When Sc2GaAlN4 [P4/mmm] (at 3 GPa) is calculated with GGA-PBEsol, the volume is 10.1 Å³/atom.